formula	symmetry	case	method	result
MoGe	P213, cubic	-	HISS	electronic density of states near the Fermi level (within about 0.2 eV) 0.451 states/eV per atom
MoNb	Fd-3m, cubic	lattice parameters set to VMo values	DFT (PBEsol)	dimensionless electron–phonon coupling λel-ph 0.302; electron mean free path (EMFP) at 300 K 17.20 nm